| Formula | Space group | Case | Theory | Remark | Result | lab value |
|---|---|---|---|---|---|---|
| SrIrRhO6 | #149 | - | GGA-PBEsol | - | net moment 0.2 μB per atom | - |
| Cs2MgMnAg2S4 | C222 | - | HSE | - | energy of formation -1.1 eV per atom | - |
| Pb4ZnS4Se | R3m | - | r²SCAN | - | density 5.751 g/cm³; mean distance to the nearest neighbour 2.652 Å; lattice constant a 4.053 Å; lattice constant c 67.08 Å; mean distance from the Pb site to its 4 nearest neighbours 2.898 Å | - |
| Zr4CN | I-4m2 | - | MACE-MPA-0 (machine-learned potential) | without LO-TO splitting | top optical phonon 468 cm⁻¹ | - |
| YSeCl | #59 | - | MS1 | doubtful: it includes the strain energy of another functional's geometry | energy of formation -2.2 eV per atom | - |
| Pb2MgSe3 | Immm | +2% biaxial strain in the (001) plane | HSE | - | calculated smallest direct gap 1.606 eV; hole mass (harmonic mean over directions) 0.214 m_e; energy relative to the unstrained cell 6.397 meV/atom; mean in-plane stress, positive in tension 1.909 GPa | - |
| K2In2S3Te | #5 | - | AM05 | - | volume 32 Å³ per atom | - |
| 1T-PtSe2 | #164 | [1-100], [11-20] shear strain component = +1.12% | LAK | - | density of states within about 0.2 eV of the Fermi level 0.097 states/eV per atom | - |
| Mo5Ru3Ni2 | Cm | at 10 GPa | LDA | - | density of states within about 0.2 eV of the Fermi level 0.924 states/eV per atom | - |
| VNbTaO6 | #102 | alternating spin-up and spin-down (001) planes | HSE | - | net moment 0.0 μB per atom | - |
| K2PdNiH6 | P-3m1 | - | GGA-PBEsol | - | bulk modulus 30 GPa | - |
| CoPd4In3 | #10 | -0.8% equibiaxial strain in (001) | HSE | - | net moment 0.0 μB per atom | - |
| SrAuPb2Ge | #107 | - | LDA | - | calculated band gap 0.0 eV | - |
| BeSb2 | #14 | under an applied pressure of 5 GPa | GGA-PBEsol | - | calculated smallest direct gap 0.551 eV | - |
| Ag12Zn3Sn | #123 | - | LDA | doubtful: it includes the strain energy of another functional's geometry | energy of formation 0.0 eV per atom | - |
| ilmenite CdSnO3 | R-3 | - | HSE | - | calculated band gap 2.8 eV | band gap = 3.07 eV (ilmenite) |